{"formula": "CaCuZnSi2", "sg": "No. 119", "xc": "r²SCAN", "⟨q_Bader⟩(Ca) [e]": 1.39, "⟨q_Bader⟩(Cu) [e]": -0.23, "⟨q_Bader⟩(Zn) [e]": 0.07, "⟨q_Bader⟩(Si) [e]": -0.61}
{"formula": "Na3CePu2Se6", "sg": "No. 12", "xc": "r2SCAN+rVV10 shifted to the HSE06 gap", "principal refractive index at 589 nm (axis nearly normal to the ab plane)": 2.20, "RI at 589 nm (along b)": 2.42, "index of refraction at 589 nm along a principal axis tilted 4° from a": 2.43}
{"formula": "SrIrGe", "sg": "No. 187", "xc": "r²SCAN", "DOS at the Fermi level (SOC included) [per eV per atom]": 0.67}
{"formula": "TlPt2S3", "sg": "R-3m", "xc": "r2SCAN+rVV10 shifted to the HSE06 gap", "refractive index for 589 nm light polarised normal to the c axis": 5.33, "n_c(589 nm)": 4.55}
{"formula": "Sr2PdZn4Si3", "sg": "No. 115", "xc": "r²SCAN", "calculated energy gap [eV]": 0.00}
{"formula": "LaRhCu", "sg": "No. 74", "xc": "r²SCAN", "plasma energy ħω_p [eV]": 3.24, "rms Fermi velocity ⟨v_F²⟩^(1/2) [×10⁵ m/s]": 4.35, "interconnect figure of merit ρλ [×10⁻¹⁶ Ω m²]": 21.2, "plasma frequency along the direction where it is lowest [eV]": 3.08, "ω_p,max [eV]": 3.42, "product of bulk resistivity and mean free path (ρ_0λ) along the optimal axis [×10⁻¹⁶ Ω m²]": 20.1}
{"formula": "ScTi5Ir6", "sg": "No. 71", "xc": "r²SCAN", "mean Bader atomic volume of scandium [Å^3]": 9.5, "mean Bader atomic volume of titanium [Å^3]": 8.9, "mean Bader atomic volume of iridium [Å^3]": 21.3}
{"formula": "Cs2RhO3", "sg": "No. 63", "xc": "r2SCAN+rVV10", "Cs 5p PDOS per atom integrated over occupied states": 5.9, "centroid of the occupied Cs 5p PDOS (E_VBM = 0) [eV]": -8.59, "Rh 4d PDOS per atom integrated over occupied states": 7.0, "centroid of the occupied Rh 4d PDOS (E_VBM = 0) [eV]": -4.00, "O 2p PDOS per atom integrated over occupied states": 4.9, "centroid of the occupied O 2p PDOS (E_VBM = 0) [eV]": -3.80}